DFT results

- Ru3Pt in Imm2, orthorhombic, +2.25% isotropic strain within the (001) plane: DFT-r2SCAN maximum first-shell Ru–neighbour separation r_max 2.790 angstrom, strain along the (001) plane normal -1.574 %
- TiRuIr2O8 in Pmmm, orthorhombic, -1% isotropic strain within the (001) plane: DFT-PBE maximum first-shell Ru–neighbour separation r_max 1.993 angstrom, strain along the (001) plane normal 0.531 %
- RuNbO4 in Cmmm, orthorhombic, +0.8% isotropic strain within the (100) plane: DFT-PBEsol maximum first-shell Ru–neighbour separation r_max 2.029 angstrom, strain along the (100) plane normal -0.470 %
- Ru2NiAl3 in Cmmm, orthorhombic, -0.75% isotropic strain within the (001) plane: DFT-PBEsol maximum first-shell Ru–neighbour separation r_max 3.036 angstrom, strain along the (001) plane normal 0.561 %